Calculated properties

Crystal, Space group, Case, Method, Remark, Result
Ga4Mn, Im-3m, -1.2% (001) biaxial strain, DFT-r2SCAN, doubtful, density of electronic states g(E) within roughly 0.4 eV on either side of the Fermi level 0.237 states/eV per atom; E_strained − E_unstrained 3.068 meV atom⁻¹
TaO2, Pa-3, fixed RuO2 cell, SCAN, -, density of electronic states g(E) within roughly 0.4 eV on either side of the Fermi level 0.557 states/eV per atom
Ni4CoSi10, R-3m, under uniaxial strain of -1.5% in the [0001] direction, rev-vdW-DF2, -, density of electronic states g(E) within roughly 0.4 eV on either side of the Fermi level 0.240 states/eV per atom
NiFeO2, R-3m, -, DFT-r2SCAN, -, density of electronic states g(E) within roughly 0.4 eV on either side of the Fermi level 0.598 states/eV per atom; spin polarisation of the electronic states near the Fermi level -99.97 %; largest atomic spin magnetic moment 3.707 μB